First-principles data

With PET-OMat-S (machine-learned potential), we obtain for monoclinic nickel diphosphide (+3% biaxial strain parallel to (010)) an energy relative to the unstrained structure of 19.10 meV per atom and an average in-plane normal stress (+ tensile, − compressive) of 6.491 GPa. With LDA, we obtain for Cs4Mg2Pb2As3P [Fmm2, orthorhombic] an atomic volume of 32.1 Å³ per atom. Calculations on InGa4As4Sb [Imm2, orthorhombic] with PET-MAD-S 1.6 (machine-learned potential) yield an E_form of -0.37 eV per atom. With PBEsol, we obtain for BaScGeF [P4/nmm, tetragonal] (+2% biaxial strain parallel to (110)) an energy relative to the unstrained structure of 4.892 meV per atom and an average in-plane normal stress (+ tensile, − compressive) of 1.562 GPa.